Calculated properties

[v2-sregTM] VSe₂ (Cmce): density of states within about 0.4 eV of the Fermi energy = 0.347 states/eV per atom, spin polarization near EF = -25.02 %, largest atomic spin magnetic moment = 1.017 Bohr magnetons
[HSE06] Ta4CrMo5C4N6 (P3m1), far pair: density of states within about 0.4 eV of the Fermi energy = 0.190 states/eV per atom
[r2SCAN+rVV10] Ta₂Nb₃CN₄ (P6̄m2), vanadium replacing Nb (site 2 of 2), sublattice concentration 1/12: density of states within about 0.4 eV of the Fermi energy = 0.306 states/eV per atom
[HSE06] Heusler NbCo₂Al, Cu replacing Co (Cu_Co), 12.5% Cu-doped: density of states within about 0.4 eV of the Fermi energy = 0.254 states/eV per atom, spin polarization near EF = 9.93 %, net spin magnetic moment per cell = 9.106 Bohr magnetons, largest atomic spin magnetic moment = 1.656 Bohr magnetons
[HSE06] Zr₂Ti₃NbN₆ (P3m1), Sn replacing Zr (Sn_Zr) (site 1 of 2), sublattice concentration 1/8: density of states within about 0.4 eV of the Fermi energy = 0.295 states/eV per atom
[LDA] YAgAl₄Ge₂ (R3̄m): density of states within about 0.4 eV of the Fermi energy = 0.242 states/eV per atom
[PBEsol] SrMgCu10 (Pmmm): density of states within about 0.4 eV of the Fermi energy = 0.351 states/eV per atom
[LAK] Pd9AuSn2 (P4/mmm), neutral Sn vacancy, 24-atom cell: density of states within about 0.4 eV of the Fermi energy = 0.833 states/eV per atom
[vdW-DF] Ca₃Mg₇In₄ (P1̄), neutral interstitial H (Hᵢ), 28-atom supercell: density of states within about 0.4 eV of the Fermi energy = 0.448 states/eV per atom
[PBEsol] Sc₃Ir₂Cu (P2/m): density of states within about 0.4 eV of the Fermi energy = 0.524 states/eV per atom
[r2SCAN] Ba₂Ag₃ZnAl₄ (P4̄m2), neutral Zn vacancy (V_Zn), 40-atom supercell: density of states within about 0.4 eV of the Fermi energy = 0.587 states/eV per atom
[PBEsol] PtPd₂Tl (P4/mmm): density of states within about 0.4 eV of the Fermi energy = 0.817 states/eV per atom
[HSE06] Ga₅AlN₂As₄ (Cm): density of states within about 0.4 eV of the Fermi energy = 0.014 states/eV per atom
[OFR2] Ta16Nb4C15S (Cm): density of states within about 0.4 eV of the Fermi energy = 0.359 states/eV per atom
[LDA] δ-YH2 (Fm-3m): density of states within about 0.4 eV of the Fermi energy = 0.211 states/eV per atom
[PBEsol+SOC] Co₂Se₃(0001) (R3̄c), thickness t = 5.2 Å: density of states within about 0.4 eV of the Fermi energy = 0.899 states/eV per atom, largest atomic spin magnetic moment = 1.455 Bohr magnetons, largest orbital moment magnitude on any atom = 0.092 Bohr magnetons
[rVV10] 1T-TiS₂, Pd replacing Ti (Pd_Ti), sublattice concentration 1/9: density of states within about 0.4 eV of the Fermi energy = 0.290 states/eV per atom
[HSE06] Sc₂IrNi₃ (R3̄m), neutral Sc vacancy (V_Sc), 24-atom supercell: density of states within about 0.4 eV of the Fermi energy = 0.619 states/eV per atom
[r2SCAN] Ca₃Pt₆PdB₂ (C2/m), neutral Pt vacancy (V_Pt) (12-fold site), 36-atom supercell: density of states within about 0.4 eV of the Fermi energy = 0.257 states/eV per atom
[HSE06] Mg₃La₂Zn₃ (R3m), neutral Zn vacancy (V_Zn) (site 1 of 3), 32-atom supercell: density of states within about 0.4 eV of the Fermi energy = 0.373 states/eV per atom
[rMS-RPBEl] Co4InS8 (F-43m): density of states within about 0.4 eV of the Fermi energy = 0.541 states/eV per atom
[HSE06] Ti₂NbMo₃ (C2), Cr replacing Mo (Cr_Mo) (next to 6 Mo, 4 Nb and 4 Ti), sublattice concentration 1/12: density of states within about 0.4 eV of the Fermi energy = 0.653 states/eV per atom
[r2SCAN] Zr₂Fe₃Ni (R3̄m) (remark: not the ground state): density of states within about 0.4 eV of the Fermi energy = 0.948 states/eV per atom, spin polarization near EF = -38.39 %, largest atomic spin magnetic moment = 2.107 Bohr magnetons
[HSE06] Mg₅Ni (P6̄2m), Co replacing Ni (Co_Ni), sublattice concentration 1/6: density of states within about 0.4 eV of the Fermi energy = 0.319 states/eV per atom, spin polarization near EF = -0.41 %, largest atomic spin magnetic moment = 2.090 Bohr magnetons